Computed values

Q: What does RPBE ΔSCF on r²SCAN+rVV10 geometries give for a surface Ru atom (bonded to 9 Ru, and to 2 C and 2 Co of the adsorbate; 0.2 Å above the adsorbate-free surface's top heavy atom) beside intact adsorbed dicobalt hexacarbonyl tert-butylacetylene on clean (0001) surface of ruthenium (surface concentration Γ = 0.63 nm⁻²) (remark: its lab check passed, but had no case like this; partly dissociated, with a bond stretched by over 18%)?
A: The Ru 3d5/2 binding energy (referenced to the Fermi level, calibrated to one measured line) is 279.87 eV and the Ru 3d5/2 chemical shift referenced to the substrate's own Ru 3d5/2 line is -0.13 eV.